Computed values

HISS gives monoclinic Ga2Al2NP3 (Cm, #8) a theoretical band gap of 1.43 eV.
PBEsol predicts that monoclinic KAlTe2 (C2/c, #15) has a theoretical band gap of 2.05 eV.
HSE06 predicts that TiVRu4Ni2 (Cmmm) has a theoretical band gap of 0.00 eV.
HSE06 gives a (11-20) surface slab of VTlF2 (thickness t ≈ 10 Å (ordered-cell indices), Al substitution at the outermost Tl sites) a theoretical band gap of 0.00 eV.
HSE06 gives monoclinic Y2Sc3GaN6 (C2/m, #12) a theoretical band gap of 1.34 eV.
optPBE-vdW gives orthorhombic YNiCu (100) (Pmma, #51) (10.0 Å thick film) a theoretical band gap of 0.00 eV.
r2SCAN+SOC predicts that orthorhombic VWAsP (Pmn2_1, #31) has a theoretical band gap of 0.00 eV.
mBEEF gives orthorhombic YGa3As2N2 (Pmm2, #25) a theoretical band gap of 0.00 eV.
TASK predicts that monoclinic HfZrSe2H4 (Pm, #6) has a theoretical band gap of 0.99 eV.
MS-PBEl gives orthorhombic Fr2MgSe2 (Ibam, #72) a theoretical band gap of 2.41 eV.
HSE06 gives monoclinic Co2Ni2Ru3 (Cm, #8) a theoretical band gap of 0.00 eV.
HSE06 predicts that monoclinic Ti3Fe5RuSi2Ge (Cm, #8) has a theoretical band gap of 1.68 eV.
HISS predicts that tetragonal Hf4ZrC2N3 (110) (I4mm, #107) (4.6 Å thick film) has a theoretical band gap of 0.00 eV.
HSE06 gives BaAgGaGe2 (I-4m2) a theoretical band gap of 0.00 eV.
N12-SX predicts that the (11-20) surface of KIrSe2 (R-3m) (11.6 Å film) has a theoretical band gap of 1.12 eV.
PBEsol gives Na10CuAgAs4 (P2/m) a theoretical band gap of 0.32 eV.